DFT results

formula, space group, system, theory, average biaxial true stress at 0.8% equibiaxial strain [GPa], average biaxial true stress at 2% equibiaxial strain [GPa], average biaxial true stress at 4% equibiaxial strain [GPa], average biaxial true stress at 6% equibiaxial strain [GPa], average biaxial true stress at 8% equibiaxial strain [GPa], average biaxial true stress at 10% equibiaxial strain [GPa]
InAs, F-43m, "in biaxial tension in (110), equal strains in the plane, free along its normal", RPBE, 0.71, 1.72, 3.23, 4.49, 5.49, 6.24